DFT results

a (111) superlattice of perovskite SrTiO3 and SrHfO3, 2 and 2 cation planes in turn, stress-free | r²SCAN+rVV10 (remark: not checked against measurements) | energy relative to 0.5 perovskite SrTiO3 + 0.5 perovskite SrHfO3 79.3 meV per formula unit